Crystal & Symmetry & System & Method & Remark & Result \\
\hline
reaction GeCl3(O2CH)(g) + e⁻ → GeCl3⁺(g) + O2CH(g) + 2e⁻ & - & - & B2GP-PLYP-D3(BJ)//ωB97X-D3(BJ) & not checked against measurements & minimum energy thermochemically required for the reaction at 0 K 12.46 eV \\
Si (elemental silicon) & - & V_Si–Se_Si, net magnetization 2 μB (q = 0), 1 μB (q = -1) & hybrid DFT (HSE06) & the spin is unsure; such barriers missed their lab check, and real ones can be far lower & classical barrier to electron trapping by the defect in charge state 0, from configuration-coordinate curves 0.01 eV; Marcus barrier for electron capture in charge state 0 0.01 eV; Marcus hole-capture barrier, q = -1 0.94 eV \\
H-covered Si(001)-2×1 & - & reaction SiH4(g) + H* → SiH3* + H2(g) (exchange with a surface group; the two bonds swap partners) at a surface Ge atom next to Si, 2.36 nm² cell & r²SCAN+rVV10 & - & transition-state interatomic distance of the Si–Ge bond made in the reaction 2.74 Å; R(H-H) in the transition-state geometry, new bond 1.10 Å; TS bond length of the Si–H bond that is cleaved 1.68 Å; TS bond length of the Ge–H bond that is cleaved 1.95 Å; lower bound on the magnitude of the imaginary frequency at the transition state 1328 1/cm \\
low-density a-InGaZnO4 (ρ = 5.53 g/cm³) & - & Zn atom (neighbours O at 1.90, 2.00, 2.02 and 2.11 Å; H at 1.78 Å; nearest metal Ga at 2.83 Å; 1.78 Å from the defect) at interstitial H (charge 0; as H on metal; nearest metals Zn at 1.8 Å, Zn at 1.8 Å, Zn at 2.5 Å, Zn at 2.6 Å and Ga at 2.8 Å) & DFT (r2SCAN) & a learned potential made the glass; the structure isn't a minimum in HSE06; the isotropic part lacks core polarization; this form is never the stable one in HSE06 & a_iso(⁶⁷Zn) -55.0 MHz; smallest-magnitude principal value of the ⁶⁷Zn hyperfine tensor -37.3 MHz; intermediate-magnitude principal value of the ⁶⁷Zn hyperfine tensor -57.2 MHz; ⁶⁷Zn HFC tensor principal value of greatest magnitude -70.6 MHz \\
HF adsorbate on NH2/NH-terminated β-Si3N4(10-10) (4.5 NH2 nm⁻², 4.5 NH nm⁻²) & - & intact molecule, surface coverage 0.76 nm^-2 & ωB97M-V//r²SCAN+rVV10 & not checked against measurements & adsorption energy E_ads (negative = exothermic) -0.73 eV \\
Ru(0001) with 1.0 F per nm² on its terrace & - & etch step *RuF5 + *F → RuF6(g) (the Ru is an adatom, and takes F from the terrace), 1.01 nm² cell & r²SCAN+rVV10 & the open-shell product is less sure & zero-point contribution to ΔE_rxn to the separated products 0.02 eV \\
Mo & Im-3m & free-standing 3 nm thick (100) film, 19 atomic layers, 300 K, current along [011] & DFT (r2SCAN) & not checked against measurements & width-normalized ballistic conductance 29.6 G₀/nm; ballistic Landauer conductance per cross-sectional area G/A 0.765 ×10¹⁵ S/m²; ballistic G/A as a fraction of the bulk value 0.665; conductivity normalised by its bulk value at the same constant τ 0.413 \\
GaN (gallium mononitride) & - & N_i–B_Ga, defect charge +1, total spin 1, approximate point group Cs & hybrid DFT (HSE06) & - & total net spin on boron atoms 0.06 electrons; total net spin on gallium atoms 0.11 electrons; total net spin on nitrogen atoms 1.83 electrons \\